Simulation summary

Pb$_{2}$W$_{6}$GeP$_{3}$ [#35] | DFT (PBEsol) | calculated electronic band gap: 0.00 eV
Zn$_{2}$Co$_{3}$V [#123] | optB88-vdW | calculated electronic band gap: 0.00 eV
CsLiZnSe2 [I-4m2] | HISS+SOC | calculated electronic band gap: 3.23 eV
Ga$_{4}$ZnP$_{4}$S [#160], under biaxial strain of +0.5% in the (11-20) plane | HSE06 hybrid DFT | calculated electronic band gap: 2.26 eV
Ba$_{2}$SF$_{2}$ [#164] | DFT (PBEsol) | calculated electronic band gap: 3.34 eV
KCs$_{2}$OBr [#123] | HSE06 hybrid DFT | calculated electronic band gap: 1.53 eV
Zn4HgO5 [I4/m] | HSE06 hybrid DFT (remark: doubtful) | calculated electronic band gap: 0.85 eV
Ca$_{4}$OS$_{3}$ [#31], [100]–[010] shear strain: +3.6% | mBJ | calculated electronic band gap: 4.34 eV